Calculations on amorphous germanium-silicon-tellurium-selenium (5 at.% Ge, 15 at.% Si, 45 at.% Te and 35 at.% Se) with r²SCAN+rVV10 (remark: a learned potential made the glass; the alloy has partly unmixed) yield a harmonic heat capacity (500 K) of 0.262 J/(g K) and a harmonic heat capacity (600 K) of 0.264 J/(g K).